Simulation summary

Calculations on FeSi (P2$_{1}$/c, no. 14) (uniaxial strain ε = +1.6% along [100]) with CHGNet 0.3.0 (machine-learned potential) yield a volume per atom of 11.0 Å³/atom.
With PET-OMat-S (machine-learned potential), we obtain for Fe$_{3}$NiS$_{6}$ (R$\bar{3}$, no. 148) a volume per atom of 15.1 Å³/atom.
With DD-r²SCANH, we obtain for C16H6S6 (C2/c) (at 3 GPa) a computed electronic band gap of 2.13 eV.
With PET-OMAD-S (machine-learned potential), we obtain for Hf$_{2}$TiPd$_{4}$As$_{4}$ (Pm, no. 6) a bulk modulus of 136 GPa.
With LDA, we obtain for N (Immm) (at 4.5 GPa) a reciprocal of the direction-averaged inverse hole effective mass of 2.804 mₑ.
Calculations on Y$_{2}$OsPt$_{3}$Si$_{4}$ (P$\bar{4}$m2, no. 115) with v2-sregTM yield an electronic density of states near the Fermi level (within about 0.2 eV) of 0.318 states/eV per atom.
Calculations on MnGe2F6 (P-1) with evGW0+BSE yield an exciton binding energy (lowest direct state) of 1.453 eV, an E$_{X}$ (lowest bright state) of 5.283 eV and a refractive index at λ = 589 nm from the Bethe–Salpeter equation of 1.597.
Calculations on GdCu$_{2}$P$_{2}$ (I4/mmm, no. 139) with SevenNet-l3i5 (machine-learned potential) yield a bulk modulus of 108 GPa.
Calculations on B2 LuZn (Pm$\bar{3}$m, no. 221) with rev-vdW-DF2 yield an electronic density of states near the Fermi level (within about 0.2 eV) of 0.872 states/eV per atom and an avg. Fermi velocity v$_{F}$ of 4.015 10⁵ m/s.
With PBEsol, we obtain for BaGdGe$_{2}$ (Cmcm, no. 63) a magnetization M of 1.88 Bohr magnetons per atom.
Calculations on NbZr2SiC4 (P3m1) with N12 yield an electronic density of states near the Fermi level (within about 0.2 eV) of 0.374 states/eV per atom.
With BEEF-vdW, we obtain for TiNbSn2As2 (P4mm) (+4.5% biaxial strain in the (001) plane) a volume per atom of 21.8 Å³/atom.
Measurements on unstrained SiC (4H, P63mc) find a band gap of 3.26 eV (below 5 K). With HISS, we obtain for 36H-SiC (under biaxial strain of -0.5% in the (0001) plane) a computed electronic band gap of 3.24 eV.
Calculations on In2ZnTe2 (P21/m) with HSE06 yield an electronic density of states near the Fermi level (within about 0.2 eV) of 0.243 states/eV per atom.
Calculations on Sc$_{2}$FeRuCo$_{4}$C$_{2}$ (I4/mmm, no. 139) with r2SCAN yield an electronic density of states near the Fermi level (within about 0.2 eV) of 0.443 states/eV per atom, a DOS spin polarization near E$_{F}$ of 43.66 % and a maximum local spin moment of 1.851 Bohr magnetons.
Calculations on PbSi$_{5}$ (Fmm2, no. 42) with MACE-MPA-0 (machine-learned potential) yield a lowest zone-center optical phonon frequency (negative if imaginary) of 18.53 cm-1.
With r²SCAN-L, we obtain for C2H4S2 (Pna21) (+1.5% shear strain between [010] and [100]) (remark: doubtful: the cell may not be fully relaxed) a computed electronic band gap of 2.08 eV.
With mTASK, we obtain for ordered W$_{0.75}$Mo$_{0.25}$O$_{3}$ (I4mm, no. 107) (remark: doubtful) an electron band mass of 0.28 mₑ.
Calculations on Nb$_{3}$Fe$_{2}$Ni (I4/mmm, no. 139) with HSE06 (remark: doubtful) yield a heat of formation of 0.09 eV atom⁻¹.
Calculations on InGaZnO$_{4}$ (R3m, no. 160) (under biaxial strain of -3% in the (11$\bar{2}$0) plane) with r2SCAN yield a strain energy E$_{s}$ of 16.53 meV per atom and a mean biaxial stress (tension positive) of -7.245 GPa.
Calculations on Fr$_{2}$NiH$_{4}$ (I4/mmm, no. 139) (with the lattice vectors of Fr$_{2}$PtH$_{4}$) with PBEsol yield a computed electronic band gap of 0.89 eV.
With PBEsol, we obtain for In$_{4}$Ga$_{3}$P$_{6}$Sb (R3m, no. 160) a heat of formation of -0.21 eV atom⁻¹.
With MACE-MPA-0 (machine-learned potential), we obtain for Sc$_{4}$O (Cmce, no. 64) a lowest zone-center optical phonon frequency (negative if imaginary) of 107.1 cm-1.
Calculations on Sr$_{2}$NiPt$_{3}$Si$_{4}$ (P$\bar{4}$m2, no. 115) with WC yield a heat of formation of -0.90 eV atom⁻¹.
Calculations on La$_{2}$Ni$_{4}$Sb$_{2}$CN (C2/m, no. 12) with PBEsol+DMFT yield a computed electronic band gap of 0.00 eV.
With PBEsol, we obtain for BaSb$_{4}$O$_{6}$ (P4/mmm, no. 123) a n(193 nm) of 1.449 and an Im(ñ) at 193 nm of 1.752.
With r2SCAN, we obtain for ordered Ga$_{0.75}$Al$_{0.25}$P$_{0.25}$Sb$_{0.75}$ (R3m, no. 160) (under biaxial strain of -0.5% in the (0001) plane) a volume per atom of 26.6 Å³/atom.
Calculations on SnPtO4 (I41md) with HSE06 yield a unit-cell parameter a of 6.555 Å, a c of 6.366 Å, a crystallographic density D$_{x}$ of 9.172 g cm⁻³ and a mean NN distance of 2.001 Å.
Calculations on TbPtC$_{2}$ (Amm2, no. 38) (uniaxial strain ε = -2% along [100]) with mBEEF yield an electronic density of states near the Fermi level (within about 0.2 eV) of 0.774 states/eV per atom, an avg. Fermi velocity v$_{F}$ of 1.356 10⁵ m/s, a DOS spin polarization near E$_{F}$ of -77.93 % and a maximum local spin moment of 5.617 Bohr magnetons.
Calculations on In$_{5}$Te$_{6}$ (C2/m, no. 12) (under biaxial strain of -4.5% in the (010) plane, other dimensions fixed) with PET-OMAD-S (machine-learned potential) yield a strain energy E$_{s}$ of 34.71 meV per atom and a mean biaxial stress (tension positive) of -4.724 GPa.
With PET-OMat-S (machine-learned potential), we obtain for Au$_{3}$InSn$_{3}$ (R$\bar{3}$, no. 148) a lowest zone-center optical phonon frequency (negative if imaginary) of 13.48 cm-1.
Calculations on Ga$_{3}$Al$_{4}$P$_{6}$As (R3m, no. 160) with HSE06 yield a computed E$_{g}$ (direct) of 2.512 eV.